Computed values

1. tetragonal CoNi₂ [I4₁/amd], (001) face, 10.3 Å film: BEEF-vdW DOS within ~0.2 eV of E_F 1.418 states/eV per atom, maximum spin magnetic moment on a single atom 1.985 Bohr magnetons
2. orthorhombic MoPt₂Si₂Ge [Pmc2₁], (110) face, 9.8 Å film: TM DOS within ~0.2 eV of E_F 0.394 states/eV per atom